Computed values

At the r2SCAN on r2SCAN+rVV10 geometries level, a free-standing (100) film of 8 cation layers cut from tetragonal (P42/nmc) Hf0.5Zr0.5O2 (indexed on a 3.6 × 3.6 × 5.2 Å cell, Hf and Zr in alternate planes, with 1 H2O taken up on each face per 37 Å² cell) (remark: not checked against measurements) shows an energy of the crystal that it was cut from relative to the bulk monoclinic (P21/c) phase of 113.7 meV per cation.
At the LDA on r2SCAN+rVV10 geometries level, a free-standing (111) film of 5 cation layers cut from polar orthorhombic (Pca21) ZrO2 (polar axis c, with 4 H2O taken up on each face per 46 Å² cell) (remark: not checked against measurements) shows an energy of the crystal that it was cut from relative to the bulk monoclinic (P21/c) phase of 40.1 meV per cation.